Experimentally, bulk BeTe (F-43m) has a smallest direct gap of 4.1 eV (298 K).
Q: What does DFT (LDA) give for the (110) face of beryllium telluride (BeTe) (space group F-43m) (d<sub>slab</sub> = 7.9 Å)?
A: The computed direct band gap is 2.694 eV.

Task: estimate the PBEsol+D3(BJ) result for the (100) face of AlAs<sub>3</sub>Ga<sub>2</sub> (space group Imm2) (d<sub>slab</sub> = 6.1 Å).
Answer: CBM depth below vacuum 4.77 eV

Q: What does DFT (r2SCAN) give for the (100) surface of GaAlS3 (space group C2/m) (22.7 Å film)?
A: The valence band maximum below the vacuum level is 6.46 eV.

Q: What does PW91 give for Fe2HfO4 (space group Fd-3m)?
A: The magnetic moment per atom is 1.14 μ_B/atom.

Measurements on bulk NaBr (Fm-3m) find a band gap of 7.7 eV (single crystal).
Task: estimate the hybrid DFT (HSE06) result for the (110) surface of rock-salt NaBr (space group Fm-3m) (6.4 Å film).
Answer: computed E<sub>gap</sub> 4.52 eV

Q: What does DFT (LDA) give for the (001) face of FeKSe<sub>2</sub> (space group C2/c) (d<sub>slab</sub> = 7.8 Å) (remark: not the ground state)?
A: The work function is 4.55 eV.

Task: estimate the SevenNet-l3i5 (machine-learned potential) result for the (110) face of Al<sub>2</sub>MnNi (space group P4/mmm) (d<sub>slab</sub> = 4.0 Å).
Answer: surface energy σ 1.64 J/m²

Q: What does PBE+D3(BJ) give for the (11-20) surface of InGaAlAs3 (space group P3m1) (6.2 Å film)?
A: The computed direct band gap is 0.686 eV.

Task: estimate the hybrid DFT (HSE06) result for a sheet of WSSe (remark: doubtful).
Answer: valence band maximum below the vacuum level 6.20 eV

Q: What does DFT (LDA) give for the (010) face of copper germanium selenide (Cu<sub>2</sub>GeSe<sub>3</sub>) (space group Cc) (d<sub>slab</sub> = 11.8 Å) (remark: doubtful: it includes the strain energy of another functional's geometry)?
A: The surface energy σ is 0.55 J/m².

Q: What does DFT (LDA) give for the (001) face of scandium orthoaluminate perovskite (space group Pnma) (d<sub>slab</sub> = 7.5 Å) (remark: doubtful: it includes the strain energy of another functional's geometry)?
A: The surface energy σ is 2.24 J/m².

Q: What does r2SCAN+SOC give for a free-standing 2D crystal of PtSe<sub>2</sub>Te<sub>2</sub>Ti (space group P3m1) (number of layers: 1) (remark: doubtful: it includes the strain energy of another functional's geometry)?
A: The ΔE<sub>f</sub> is -0.68 eV per atom.